First-principles data

(Sc, Cl) co-doped anatase TiO2 (2 Sc_Ti + 2 Cl_O in 8 f.u.), lowest arrangement found, stress-free, space group P1, the ideal anatase cell's axes a ≤ b; PBEsol on r2SCAN+rVV10 geometries (remark: not checked against measurements); a-axis Born effective charge averaged over the Cl atoms: -1.95 e; avg. Cl Born effective charge (BEC, bb component): -0.50 e; average c-axis Born charge of chlorine: -1.36 e; a-axis Born effective charge averaged over the O atoms: -2.74 e; avg. O Born effective charge (BEC, bb component): -3.16 e; average c-axis Born charge of oxygen: -2.01 e